Simulation summary

amorphous SiO2 with a surface OH density of 4.1 nm⁻², etch step (*O)3SiCl + HCl(g) → (*O)2SiCl2 + *OH (HCl breaking the Si-O back bond), at the silicon atom originally bound to oxygen at 1.61, 1.62 and 1.64 Å and to chlorine at 2.04 Å, with the 1.64 Å bond being cleaved, 1.45 nm² slab model
functional: r2SCAN+rVV10
remark: one patch of a glass that a learned potential made; one site of one small amorphous model; the reference surface relaxed to a lower form; the surface is metastable, as it has a lower form; so low a frequency is only rough
lower-bound value of the transition structure's imaginary frequency: 125 1/cm

H-covered Si(110) with one adatom bound to each topmost Si, etch step (*Si)(*SiH)2SiH + CF2(g) → (*SiH)2SiH-CF2-*Si (CF2 inserting into the Si-Si back bond), simulation box with 1.25 nm² in-plane area
functional: r2SCAN+rVV10
remark: so low a frequency is only rough
lower-bound value of the transition structure's imaginary frequency: 105 1/cm

Si0.5Ge0.5(100)-2×1 with one H saturating the dangling bond of each dimer atom, etch step (*Ge)(*GeH)(*Si)Si(OH) + H2O(g) + H2O(g) → (*Ge)(*GeH)Si(OH)2 + *SiH + H2O(g) (H2O breaking the Si-Si back bond, with a second H2O as the proton's relay), silicon atom with starting bonds of 1.66 Å to oxygen, 2.36 Å to silicon and 2.41 and 2.47 Å to germanium, losing the 2.36 Å bond, 1.22 nm² simulation cell
functional: r2SCAN+rVV10
remark: one random arrangement of the alloy
lower-bound value of the transition structure's imaginary frequency: 290 1/cm

Ge(100)-(2×1), with one H on each dimer atom, etch step (*Ge)2(*GeH)GeF + HF(g) → (*Ge)2GeF2 + *GeH2 (HF breaking the Ge-Ge dimer bond), 1.28 nm² cell
functional: r2SCAN+rVV10
remark: so low a frequency is only rough
lower-bound value of the transition structure's imaginary frequency: 146 1/cm